Calculated properties

PtNb2 [P4/nmm, no. 129] by r2SCAN+rVV10 => DOS near EF (about ±0.2 eV) 0.776 states/eV per atom
Pb6PtSr [P4/mmm, no. 123] by AM05 => DOS near EF (about ±0.2 eV) 0.483 states/eV per atom
Al5W2Ti [P4/mmm, no. 123] by TPSS => DOS near EF (about ±0.2 eV) 0.599 states/eV per atom
LaRu2SiP [I4mm], on the lattice of SrRu2SiP by PBEsol+SOC => DOS near EF (about ±0.2 eV) 0.463 states/eV per atom